clean (100) facet of the cubic polymorph of TaN (distorted structure), surface Ta atom (bonded to 5 N, and to O of the adsorbate; 0.6 Å below the adsorbate-free surface's top heavy atom; one of 2 alike) beside intact adsorbed acetic acid, coverage 0.65 × 10¹⁴ cm⁻²; r2SCAN+rVV10 (remark: the thin slab distorts; the surface is metastable, as it has a lower form; at best metastable, as a reacted form is lower); min. Ta-N bond distance: 2.21 Å; max. Ta-N bond distance: 2.35 Å; d(Ta–O_ads): 2.22 Å